Computed values

| Formula | Symmetry | Case | Theory | Remark | Result |
|---|---|---|---|---|---|
| α-quartz SiO2 | P3221 | complex formed by a substitutional Ge impurity at the Si site and a substitutional P impurity at the Si site, charge +1, C1 symmetry, atom: the defect's P, with 4 O as neighbours | PBEsol at r²SCAN's lattice | - | single-atom (Einstein) wavenumber (stiffest axis, with all other atoms held) 758 cm-1 |
| 4H-SiC | P63mc | O on C's site next to Ti on Si's site, 4H polytype, charge 0, Cs symmetry, atom: the defect's O, with 2 Si and 1 Ti as neighbours | PBEsol at r²SCAN's lattice | the ground state's spin is unsure | single-atom (Einstein) wavenumber (stiffest axis, with all other atoms held) 710 cm-1 |
| monoclinic HfO2 | P21/c | Ta on Hf's site next to interstitial H, charge 0, C1 symmetry, atom: the defect's H, with 1 Ta, 2 O and 1 Hf as neighbours | r2SCAN | - | single-atom (Einstein) wavenumber (stiffest axis, with all other atoms held) 1928 cm-1; single-atom (Einstein) wavenumber (middle axis, with all other atoms held) 1257 cm-1; single-atom (Einstein) wavenumber (softest axis, with all other atoms held) 977 cm-1 |